With transition-state theory on optB88-vdW//r2SCAN+rVV10, we obtain for the reaction C4H12NSi* + H2O → C4H13NOSi + H* at a full inhibitor layer of bis(dimethylamino)dimethylsilane (bound by SiMe2(NMe2)2 + H* → SiC4H12N* + C2H7N; 0.7 per nm²) on methylated amorphous SiO2 (a model of SiOCH), with 2.8 Si-CH3 and 1.4 OH per nm² (1.45 nm² cell, gas at 10 Pa) (remark: r2SCAN+rVV10 missed its lab check on layers' densities and losses; one patch of a glass that a learned potential made; the slab may have a lower form) a log10 of the net rate per site in s⁻¹ at 150 °C, for this reaction in the absence of competing ones of -15.5, a log10 of the net rate per site in s⁻¹ at 250 °C, for this reaction in the absence of competing ones of -12.6, a log10 of the net rate per site in s⁻¹ at 350 °C, for this reaction in the absence of competing ones of -10.6 and a log10 of the net rate per site in s⁻¹ at 450 °C, for this reaction in the absence of competing ones of -9.2.